{"compound": "triclinic Li₅Mn₄O₁₀", "space_group": "No. 1", "method": "r²SCAN+U", "crystal density [g cm⁻³]": 4.06, "decomposition energy (negative if stable) [meV atom⁻¹]": 47}
{"compound": "cubic BaMgBeF₆", "space_group": "No. 216", "method": "r2SCAN meta-GGA", "crystal density [g cm⁻³]": 4.24, "decomposition energy (negative if stable) [meV atom⁻¹]": 214, "E_coh [eV per atom]": 5.12}
{"compound": "hexagonal SrNi₂Pd₃", "space_group": "No. 191", "method": "r2SCAN meta-GGA", "crystal density [g cm⁻³]": 8.52, "E_coh [eV per atom]": 4.13, "D(EF) [per eV per atom]": 0.842}
{"compound": "tetragonal LiTlCa₂O₄", "space_group": "No. 139", "method": "r2SCAN meta-GGA", "crystal density [g cm⁻³]": 5.67}
{"compound": "monoclinic Hg₂Cd₃S₄Cl₂", "space_group": "No. 8", "method": "r²SCAN+rVV10", "crystal density [g cm⁻³]": 5.30, "decomposition energy (negative if stable) [meV atom⁻¹]": 71, "E_coh [eV per atom]": 2.55}
{"compound": "rhombohedral Na₃Cd₂Cl₇", "space_group": "No. 166", "method": "vdW-DF3-opt2", "crystal density [g cm⁻³]": 2.89, "decomposition energy (negative if stable) [meV atom⁻¹]": 84}
{"compound": "monoclinic Rb₂PaTaSe₆", "space_group": "No. 14", "method": "r²SCAN+rVV10", "crystal density [g cm⁻³]": 5.91, "decomposition energy (negative if stable) [meV atom⁻¹]": 19, "E_coh [eV per atom]": 4.62}
{"compound": "hexagonal NaBaP", "space_group": "No. 194", "method": "r²SCAN+rVV10", "crystal density [g cm⁻³]": 3.77, "decomposition energy (negative if stable) [meV atom⁻¹]": 53, "E_coh [eV per atom]": 3.24}